First-principles data

Task: estimate the Boltzmann equation in r²SCAN+U, with Ge's mass set to 118.7 result for NiGe(BO3)2 (R-3) (temperature: 300, mass of: Ge, mass: 118.7).
Answer: mean relative phonon linewidth at room temperature (BTE, r2SCAN+U, one element's mass changed) 0.86 %, relative coherence contribution to the lattice thermal conductivity at room temperature (BTE, r2SCAN+U, mass of one element modified) 1.11 %, proportion of heat-carrying phonon scattering caused by 4-phonon interactions at room temperature (Peierls-Boltzmann equation, r2SCAN with a Hubbard U correction, one element assigned a different mass) 2.6 % and κ-weighted median phonon MFP at room temperature with mass substitution on one element (Boltzmann transport, r2SCAN with Hubbard U) 74.0 nm

Q: What does Boltzmann equation in r²SCAN+U, with Pt's mass set to 106 give for MnPdPt2O6 (Cmmm) (temperature: 300, mass of: Pt, mass: 106.0)?
A: The mean relative phonon linewidth at room temperature (BTE, r2SCAN+U, one element's mass changed) is 0.95 %, the relative coherence contribution to the lattice thermal conductivity at room temperature (BTE, r2SCAN+U, mass of one element modified) is 0.81 %, the proportion of heat-carrying phonon scattering caused by 4-phonon interactions at room temperature (Peierls-Boltzmann equation, r2SCAN with a Hubbard U correction, one element assigned a different mass) is 8.1 % and the κ-weighted median phonon MFP at room temperature with mass substitution on one element (Boltzmann transport, r2SCAN with Hubbard U) is 111.4 nm.